r2SCAN+D3(BJ) predicts that triclinic CH3F2NOS (space group P-1, triclinic) (at p = 1 GPa) (remark: without LO-TO splitting) has a maximum zone-center phonon frequency (no LO-TO splitting) of 3168 cm^-1.